Computed values

rev-vdW-DF2//r²SCAN+rVV10 predicts that the reaction butanal → C4H7O* + H* (by C-H scission) on Co(0001) (clean surface) (surface cell area 0.84 nm²) (remark: not checked against measurements) has an adsorbed-product state energy with respect to the isolated reactants of -1.39 eV.
rev-vdW-DF2 predicts that SiH3Br(ads) → SiH3(ads) + Br(ads) on TiSi2(111) (C54 phase, Si termination, Si precoverage 17.6 nm⁻²) (supercell area of 1.36 nm²) (remark: the layer has a lower arrangement that the search missed; the surface itself rearranges; counts from the reactant's rearranged layer; the search may have missed a lower arrangement of the layer) has a r(Si···Br) of the scissile bond in the transition structure of 2.46 Å, a TS imaginary mode frequency with a frozen slab (absolute value) of 96 cm⁻¹, a net charge on the adsorbate at the saddle point (Bader partitioning) of -0.08 e and a ZPVE correction to the forward barrier height of -0.02 eV.